compound; system; functional; remark; C_Q(⁷¹Ga) [MHz]; asymmetry parameter η of the electric field gradient tensor
amorphous InGaZnO4 of low density (5.24 g/cm³); "Ga atom (bonded to 4 O; 3.80 Å from the defect) at interstitial H (charge -1; as a hydroxyl; nearest metals Ga at 2.5 Å, In at 2.6 Å, In at 2.8 Å, In at 2.8 Å and In at 3.1 Å)"; DFT-r2SCAN; "such values missed their lab check; a learned potential made the glass; metals trap two of the electrons, and in HSE06 such forms are almost never as stable as charge +1"; -13.5; 0.85